Calculated properties

- amorphous SiO2 surface with an OH density of 4.1 nm⁻², dimethylbis(methylcyclopentadienyl)hafnium adsorbed on a full inhibitor layer of bis(dimethylamino)dimethylsilane (bound by SiMe2(NMe2)2 + H* → SiC4H12N* + C2H7N; 2.1 per nm²), 1.45 nm² cell: transition-state theory on r²SCAN+rVV10 (remark: not checked against measurements; one patch of a glass that a learned potential made; the slab has a lower form; with estimated vibrations) Arrhenius activation energy of molecular desorption at 250 °C 0.76 eV, log10 of the desorption prefactor of the molecularly adsorbed species in s⁻¹ at 250 °C 18.4, decadic logarithm of the molecular desorption rate constant in s⁻¹ at 150 °C 9.2, decadic logarithm of the molecular desorption rate constant in s⁻¹ at 250 °C 11.0, decadic logarithm of the molecular desorption rate constant in s⁻¹ at 350 °C 12.2